Within r²SCAN+rVV10, the reaction Al-O + HCl → Al-Cl + H-O of one molecule with one Al-O bond in Zr2Al2O7 with an amorphous structure (product, typical Al–O bond of 1.81 Å, attacked Al: 5 O, leaving O: 1 Al, 2 Zr at 101°, 125° to the bond) (remark: a learned potential made the glass; other bonds change too; the molecule falls apart with no barrier; the attacked bond doesn't fully break) is found to have an Al(attacked)–O(leaving) distance of 1.87 Å, a distance from the molecule-derived Cl to the attacked Al site of 2.47 Å, an interatomic distance between the reacting molecule's Cl and the migrating H of 2.32 Å and a distance of the transferred hydrogen atom from the leaving oxygen atom of 0.97 Å.